Computed values

PBEsol run on TaNi2Al, (110) film, about 13 Å thick, with Pt for the outermost Ni finished: mean NN distance = 2.533 Å, vertical distance between the top and bottom atoms = 10.98 Å, distance from a substituted site to the nearest host atom in the film = 2.549 Å
r2SCAN run on Ni1 Ru3(11-20) (space group P-6m2), film thickness 5.3 Å (remark: doubtful) finished: mean NN distance = 2.485 Å, distance between the top and bottom atomic planes of the slab = 3.866 Å, smallest interatomic separation = 2.411 Å
r2SCAN run on NbPtSi (space group Pnma), (010) surface, 9.5 Å film finished: mean NN distance = 2.478 Å, distance between the top and bottom atomic planes of the slab = 7.923 Å, smallest interatomic separation = 2.361 Å
r2SCAN run on TiCrAlC (space group P-6m2), (11-20) surface, 7.3 Å film (remark: doubtful) finished: mean NN distance = 2.145 Å, distance between the top and bottom atomic planes of the slab = 6.110 Å, smallest interatomic separation = 1.901 Å
r2SCAN run on O3 Si1 V1(001) (space group C2/c), film thickness 7.4 Å (remark: not the ground state) finished: mean NN distance = 1.704 Å, distance between the top and bottom atomic planes of the slab = 5.962 Å, smallest interatomic separation = 1.595 Å
r2SCAN run on F6 Li1 Rb1 Rh1(11-20) (space group P312), film thickness 5.3 Å finished: mean NN distance = 1.928 Å, distance between the top and bottom atomic planes of the slab = 4.931 Å, smallest interatomic separation = 1.702 Å
HSE06+D3 run on PtS2Cl2 (space group C2/m), sheet, 4 layers finished: mean NN distance = 2.213 Å, vertical distance between the top and bottom atoms = 25.07 Å, mean interlayer distance = 6.889 Å
r2SCAN run on BaRhPd2Ga4 (space group R-3m), (11-20) surface, 10.6 Å film finished: mean NN distance = 2.642 Å, distance between the top and bottom atomic planes of the slab = 9.162 Å, smallest interatomic separation = 2.473 Å
r2SCAN run on Cu2 S3 Sn1(010) (space group Fdd2), film thickness 5.7 Å finished: mean NN distance = 2.284 Å, distance between the top and bottom atomic planes of the slab = 4.152 Å, smallest interatomic separation = 2.240 Å
r2SCAN run on In1 Pd1 Sr1(001) (space group Pnma), film thickness 8.5 Å finished: mean NN distance = 2.882 Å, distance between the top and bottom atomic planes of the slab = 7.554 Å, smallest interatomic separation = 2.696 Å
HSE06 run on Co1 Na3 O2(100) (space group P42/mnm), film thickness 13.9 Å finished: mean NN distance = 2.020 Å, distance between the top and bottom atomic planes of the slab = 13.62 Å, smallest interatomic separation = 1.730 Å
r2SCAN run on C2 Ga1 Nb4 P1(11-20) (space group P-6m2), film thickness 6.4 Å finished: mean NN distance = 2.219 Å, distance between the top and bottom atomic planes of the slab = 5.480 Å, smallest interatomic separation = 2.072 Å